Formula, Symmetry, Case, Theory, Remark, Result, measured
HgCd₂S₂Se, P3m1, "(112̄0)-oriented surface, 6.4 Å film", r2SCAN meta-GGA, -, ionisation energy 5.92 eV, -
zinc-blende GaN, -, "(110)-oriented surface, 7.9 Å film", HSE06@PBE, -, ionisation energy 6.63 eV, GaN (P63mc): ionisation energy 7.5 eV (p-type; sum of electron affinity and band gap)
W₃S₄Se₂, Cm, "2D form, 1 layer", DFT (PBE), doubtful, electron affinity 3.89 eV, -
Ag₃Al₄, I4/mmm, "point defect Au_Ag (next to 12 Ag), 1 in 15", r2SCAN meta-GGA, -, unit-cell edge length a 2.857 angstrom; c lattice constant 28.22 angstrom; average nearest-neighbor distance at the 12-coordinate dopant site 2.917 angstrom; volume change per atom 0.028 %, -
fluorite-type SrF₂, -, "(111)-oriented surface, 13.5 Å film", DFT (PBEsol), -, ionisation energy 7.70 eV, "SrF2 (Fm-3m): ionisation energy 10.96 eV (printed as work function, Fermi energy plus half the gap)"
FePI, Pmn2₁, -, r2SCAN meta-GGA, -, calculated width of the largest electronic gap close to EF 0.649 eV; calculated gap between the highest occupied and lowest unoccupied levels 0.649 eV, -
NbVC, P3m1, "(11-20) surface, 4.5 Å film", DFT (PBEsol), -, surface energy per unit area 3.34 J/m², -
TiTaRu2, P4/mmm, "(110) surface, 8.7 Å film", AM05, doubtful, mean density of states in a window of roughly ±0.2 eV centred on EF 0.717 states/eV per atom, -
WTiMoS₆, P3m1, -, r2SCAN+D3(BJ), -, unit-cell edge length a 3.218 angstrom; c lattice constant 18.22 angstrom, -
ordered PtGe₀.₅Si₀.₅, P2₁/m, "(010)-oriented surface, 5.5 Å film", DFT (PBEsol), -, mean density of states in a window of roughly ±0.2 eV centred on EF 0.448 states/eV per atom, -
Hf₃TiCN₃, P4mm, "(110)-oriented surface, 9.0 Å film", DFT (PBE), doubtful, mean density of states in a window of roughly ±0.2 eV centred on EF 0.360 states/eV per atom, -
orthorhombic PtSi, Pnma, "(010)-oriented surface, 7.2 Å film", PET-MAD-S 1.6 (machine-learned potential), -, surface energy per unit area 1.60 J/m², -
Heusler LiAg₂Sn, -, "(110)-oriented surface, 6.9 Å film", DFT (PBEsol), -, mean density of states in a window of roughly ±0.2 eV centred on EF 0.392 states/eV per atom, -
B₄SbAs₃, P4̄3m, -, DFT (PBE), doubtful, total (electronic + ionic) dielectric constant 10.6, -
orthorhombic CV₂, -, "(010)-oriented surface, 5.7 Å film", DFT (PBE), -, nearest-neighbor distance averaged over all atoms 1.956 angstrom; slab thickness between the outermost nuclei 4.173 angstrom; minimum atomic pair distance r_min 1.922 angstrom, -
L12 LaTl₃, -, "(111)-oriented surface, 5.5 Å film", PW91, -, mean density of states in a window of roughly ±0.2 eV centred on EF 0.656 states/eV per atom, -